[r2SCAN with spin-orbit coupling, ΔSCF scaled to measurement] K₃ScBr₆ (space group P2₁/c, #14): A-band (¹S_0 → ³P_1) absorption energy E_A of trivalent bismuth = 3.27 eV
[r2SCAN with spin-orbit coupling, ΔSCF scaled to measurement] Cs₂LiScBr₆ (space group P3̄m1, #164), ion: Bi3+: A-band (¹S_0 → ³P_1) absorption energy E_A of trivalent bismuth = 3.28 eV, Bi³⁺ emission energy = 3.05 eV
[r2SCAN with spin-orbit coupling, ΔSCF scaled to measurement] double perovskite cesium sodium scandium chloride (space group Fm3̄m, #225): A-band (¹S_0 → ³P_1) absorption energy E_A of trivalent bismuth = 3.91 eV